Calculated properties

We ran CHGNet 0.3.0 (machine-learned potential) on InGaAl2N4 (space group I-4) (-1.5% biaxial strain in the (001) plane) (remark: without LO-TO splitting) and found that its highest zone-center phonon is 618 cm-1.
When CoNiO2 (space group R-3m, #166) ((0001) biaxial strain, ε = +1.2%) is calculated with r2SCAN-L, the density of states within about 0.2 eV of the Fermi level is 0.279 states/eV per atom, the mean Fermi velocity is 3.127 10⁵ m/s, the energy relative to the unstrained cell is 2.301 meV/atom and the mean in-plane stress, positive in tension is 3.803 GPa.
When InGaAlP3 (space group Imm2) is calculated with PBEsol (remark: without LO-TO splitting), the highest zone-center phonon is 426 cm-1.
When Ga3AsSb2 (space group P3m1) is calculated with r²SCAN, the volume is 26.8 Å³/atom.